Simulation summary

* the intermediate in the aqueous cleavage of the Sc-O bond of ScCl2(H2O)-OSc(OH)2(H2O) (a cluster model of Sc2O3) by F⁻, 3 further explicit waters, etchant at 1 mol/L, a path on which the metal first binds the new group; at this point: with the bond whole and a new group other than water on the metal: ωB97M-V/SMD//B3LYP-D4 Wiberg bond order (WBO) of the scandium–oxygen bond to the leaving group 0.48, IAO atomic charge at the Sc centre 1.18 e, q_IAO(leaving O) -0.85 e, WBI of the newly formed Sc–F bond 0.63
* the first transition state in the aqueous cleavage of the Sc-O bond of ScCl2(H2O)-OSc(OH)2(H2O) (a cluster model of Sc2O3) by HF2⁻, 3 further explicit waters, etchant at 1 mol/L, a path on which the metal first binds the new group; at this point: Sc-F forms: ωB97M-V/SMD//B3LYP-D4 Wiberg bond order (WBO) of the scandium–oxygen bond to the leaving group 0.50, IAO atomic charge at the Sc centre 1.17 e, q_IAO(leaving O) -0.84 e, Sc-F Wiberg bond order (forming bond) 0.04